Simulation summary

Q: What does the RPA on a second structure type (on r²SCAN's orbitals) give for PdAl₂ (Fm-3m)?
A: The ΔE_RPA (rutile − this phase) is 321 meV per atom and the magnitude of the RPA total-energy difference relative to the rutile phase is 321 meV per atom.

Q: What does the RPA on a second structure type (on r²SCAN's orbitals) give for fluorite cadmium(II) fluoride?
A: The ΔE_RPA (rutile − this phase) is 38 meV per atom and the magnitude of the RPA total-energy difference relative to the rutile phase is 38 meV per atom.

Task: estimate the the RPA on a second structure type (on r²SCAN's orbitals) result for Sr₂Rh (Fm-3m).
Answer: ΔE_RPA (rutile − this phase) 9 meV per atom and magnitude of the RPA total-energy difference relative to the rutile phase 9 meV per atom